First-principles data

A neutral S-site vacancy (next to 1 Zr) in orthorhombic perovskite BaZrS$_{3}$ (40-atom host supercell) was studied in DFT (r2SCAN), where its mean outward shift of the defect site's first shell of neighbours equals 0.267 Å and its largest shift of a host atom equals 0.273 Å.

A neutral Au vacancy (6-fold site) in BaAu5 (P6/mmm) (36-atom cell) was studied in DFT (r2SCAN), where its mean outward shift of the defect site's first shell of neighbours equals -0.058 Å and its largest shift of a host atom equals 0.126 Å.

A neutral Ge-site vacancy (site 2 of 2) in monoclinic SnGe$_{2}$Te$_{3}$ (Cm) (24-atom host supercell) was studied in DFT-PBE, where its mean outward shift of the defect site's first shell of neighbours equals 0.076 Å and its largest shift of a host atom equals 0.287 Å.

A neutral Sc-on-Li antisite (4-fold site) in LiScS2 (P3m1) (36-atom cell) was studied in PBE+D3(BJ), where its mean outward shift of the defect site's first shell of neighbours equals 0.063 Å and its largest shift of a host atom equals 0.390 Å.

Within rev-vdW-DF2, neutral antisite Mo on the W sublattice in hexagonal ordered W$_{0.5}$Mo$_{0.5}$Te$_{2}$ (P$\bar{6}$m2) (24-atom supercell at -1.5% (0001) epitaxial strain) is found to have a mean outward shift of the defect site's first shell of neighbours of -0.004 Å and a largest shift of a host atom of 0.006 Å.

Within DFT-PBEsol, neutral antisite Be on the Zn sublattice in trigonal BeZnSe$_{2}$ (P3m1) (36-atom host supercell) is found to have a mean outward shift of the defect site's first shell of neighbours of -0.156 Å and a largest shift of a host atom of 0.164 Å.

Within DFT (LDA), a neutral Na-site vacancy in tetragonal NaTaO$_{3}$ (30-atom host supercell) is found to have a mean outward shift of the defect site's first shell of neighbours of 0.080 Å and a largest shift of a host atom of 0.126 Å.

A neutral O-site vacancy in rhombohedral NiO (R$\bar{3}$m) (28-atom host supercell) was studied in DFT-PBEsol, where its mean outward shift of the defect site's first shell of neighbours equals -0.131 Å and its largest shift of a host atom equals 0.136 Å.

Within DFT-PBE, a neutral Be-site vacancy (site 1 of 3) in tetragonal Be$_{12}$Pt (I4/mmm) (52-atom host supercell) is found to have a mean outward shift of the defect site's first shell of neighbours of -0.009 Å and a largest shift of a host atom of 0.319 Å.

Within DFT-PBEsol, a neutral Al-site vacancy in rhombohedral RuAl (R$\bar{3}$m) (32-atom supercell at +1% (111) epitaxial strain) is found to have a mean outward shift of the defect site's first shell of neighbours of -0.071 Å and a largest shift of a host atom of 0.137 Å.

Within PBE+D3(BJ), a neutral Te vacancy (site 3 of 5) in BiSb3STe5 (Cm) (30-atom cell) is found to have a mean outward shift of the defect site's first shell of neighbours of -0.232 Å and a largest shift of a host atom of 0.254 Å.

A neutral B-site vacancy in hexagonal TiB$_{2}$ (24-atom host supercell) was studied in DFT (r2SCAN), where its mean outward shift of the defect site's first shell of neighbours equals 0.024 Å and its largest shift of a host atom equals 0.033 Å.

A neutral Ni-site vacancy in trigonal TiNi$_{2}$Al$_{3}$ (P$\bar{3}$m1) (24-atom host supercell) was studied in DFT-PBE, where its mean outward shift of the defect site's first shell of neighbours equals -0.003 Å and its largest shift of a host atom equals 0.038 Å.

A neutral Cd vacancy in Mg2CdZnTe4 (P3m1) (32-atom cell) was studied in DFT-PBEsol, where its mean outward shift of the defect site's first shell of neighbours equals -0.266 Å and its largest shift of a host atom equals 0.331 Å.

Neutral antisite Al on the Ce sublattice in cubic CeAl$_{2}$ (Fd$\bar{3}$m) (24-atom host supercell) was studied in DFT-PBEsol, where its mean outward shift of the defect site's first shell of neighbours equals -0.014 Å and its largest shift of a host atom equals 0.114 Å.

Within DFT (r2SCAN), a neutral Ge-site vacancy (site 2 of 2) in trigonal GeSi$_{2}$C$_{2}$Sn (P3m1) (48-atom host supercell) is found to have a mean outward shift of the defect site's first shell of neighbours of -0.544 Å and a largest shift of a host atom of 1.870 Å.